First-principles data

At the r2SCAN+SOC level, AlTeBr [C2/m, no. 12] shows a valence spin splitting of 0.00 meV, a valence spin splitting coefficient α of 0.00 eV Å, a conduction spin splitting of 0.00 meV and a conduction spin splitting coefficient α of 0.00 eV Å.
At the r2SCAN meta-GGA level, RuCu$_4$Zn$_5$ [Pmmm, no. 47] shows an elastic constant (C44) of 107 GPa, an elastic constant (C55) of 82.3 GPa and an elastic constant (C66) of 106 GPa.
At the r2SCAN meta-GGA level, Li$_8$CdGa$_2$ [R-3m, no. 166] shows a formation energy of -0.23 eV/atom.
According to r2SCAN meta-GGA, TaRuIrZn [F-43m, no. 216] has an interband ε2 (3 eV) of 25 and an interband ε2 (5 eV) of 12.
According to r2SCAN meta-GGA, HfAl$_4$C$_4$ [P-3m1, no. 164] has a reflectance (450 nm) of 20 %, a reflectance (550 nm) of 31 %, a reflectance (633 nm) of 34 % and a reflectance (650 nm) of 33 %.
According to r2SCAN+rVV10, Sn-119 Moessbauer spectrometry of PbSnTe$_2$ [P4/mmm, no. 123] has an isomer shift against CaSnO3 or SnO2 (Sn) of 3.55 mm/s, a quadrupole splitting (Sn) of -0.01 mm/s, a field gradient Vzz (Sn) of 0.146 ×10²¹ V/m² and a field gradient's asymmetry (Sn) of 0.00.
At the r2SCAN+rVV10 level, NaI$_2$ [C2/c, no. 15] shows a states at Fermi level with spin-orbit coupling of 0.16 per eV per atom.
According to r2SCAN meta-GGA, GdAu [Pm-3m, no. 221] has a reflectance (450 nm) of 32 %, a reflectance (550 nm) of 55 %, a reflectance (633 nm) of 53 % and a reflectance (650 nm) of 55 %.